DFT results

Compound, Space group, Case, Functional, Remark, ΔE_sub [eV]
YHg₃, "P6₃/mmc, No. 194", "Ag atom occupying a Hg lattice site, 1 of 18 replaced", r2SCAN+SOC, doubtful: it includes the strain energy of another functional's geometry, 0.23